First-principles data

Ga2In3AlSe4S2 in Cm by PBE+D3(BJ) → density ρ 4.756 g cm⁻³, average distance from each atom to its closest neighbor 2.476 Å, cell parameter a 19.73 Å, b-axis lattice constant 3.822 Å, lattice parameter c 9.289 Å, angle between the a and c axes of the conventional cell 117.4 degrees
wurtzite SiGe, point defect B_Si, sublattice concentration 1/18 by GFN1-xTB (tight binding) → calculated widest band gap in the vicinity of the Fermi level 0.397 eV, calculated E_gap (HOMO-LUMO) 0.000 eV; vs observed: Si0.5Ge0.5 (alloy, amorphous): optical gap 1.43 eV (film, hydrogenated a-Si,Ge:H, about 50 at.% Ge, magnetron sputtered, Tauc plot)